First-principles data

Calculations on wurtsalt N2ZnZr with TASK yield a calculated energy band gap of 2.94 eV.
Calculations on Co2SnZn (Fm-3m) with r²SCAN+rVV10 yield a ΔE_f of 0.06 eV per atom.
Calculations on Cd4Ga2HgSe8 (I-4m2) with r²SCAN+rVV10 yield a ΔE_f of -0.64 eV per atom.
With r²SCAN+rVV10, we obtain for the (001) surface of Ba6Bi3O2 (I4/mmm) a work function of 3.30 eV.
Calculations on orthorhombic neodymium manganite with r²SCAN+U yield a bulk modulus B_0 of 152 GPa.
Calculations on Ba3ClInSe4 (I4/mcm) with r²SCAN, harmonic yield a frequency of the lowest-lying optic mode at the Brillouin-zone centre (r²SCAN, imaginary taken as negative) of -9 cm^-1, a r2SCAN wavenumber of the highest optical mode at Γ excluding the non-analytical term of 239 cm^-1, a lowest phonon frequency at cell-doubling wave vectors from r2SCAN (negative values denote imaginary modes) of -33 cm^-1, a frequency of the most unstable phonon mode from r2SCAN (negative, or 0 if all modes are stable) of -33 cm^-1 and a max. phonon freq. (r2SCAN) of 259 cm^-1.
With r²SCAN+rVV10, we obtain for BiGa2Sb (I-42d) (remark: without scattering by electrons) an a-axis lattice thermal conductivity at room temperature (r2SCAN, phonon BTE) of 14.23 W/m-K, a lattice contribution to the thermal conductivity along b at room temperature (Boltzmann transport, r2SCAN meta-GGA) of 14.23 W/m-K, a phonon thermal conductivity along the c axis at room temperature from r2SCAN Boltzmann transport calculations of 12.26 W/m-K, an isotope-pure κ_ph at room temperature, averaged over directions (BTE, r2SCAN) of 13.71 W/m-K and a lattice thermal conductivity along the most conductive direction at room temperature (BTE, r2SCAN) of 14.23 W/m-K.
Calculations on BaClO2Sb (Cmcm) (temperature: 300, mass of: Cl, mass: 127.0) with Boltzmann equation in r²SCAN, with Cl's mass set to 127 yield an average lattice thermal conductivity at room temperature (BTE, r2SCAN) with the atomic mass of one element changed of 3.29 W/m-K, a lattice thermal conductivity along the most conductive direction at room temperature (BTE, r2SCAN, atomic mass of one element changed) of 6.11 W/m-K, a lattice thermal conductivity along the least conductive direction at room temperature (BTE, r2SCAN, one element's atomic mass modified) of 1.57 W/m-K, a ratio of κ_ph along the most conductive direction to that along the least conductive at room temperature with one element assigned a different mass (Boltzmann transport, r²SCAN meta-GGA) of 3.89, a direction-averaged κ_L at room temperature without isotope scattering (r2SCAN phonon BTE, modified atomic mass for one element) of 3.34 W/m-K and a mean relative phonon linewidth at room temperature (BTE, r2SCAN, one element's mass changed) of 2.22 %.